First-principles data

* amorphous InGaZnO4, O atom (bonded to 1 In, 2 Ga and 1 Zn; 3.46 Å from the defect) at interstitial H (charge -1; as a hydroxyl; nearest metals Zn at 2.4 Å, Zn at 2.5 Å, Ga at 2.5 Å, Ga at 2.5 Å and In at 2.8 Å): LAK on r2SCAN geometries (remark: such values missed their lab check; a learned potential made the glass; metals trap two of the electrons, and in HSE06 such forms are almost never as stable as charge +1) C_Q(¹⁷O) 1.92 MHz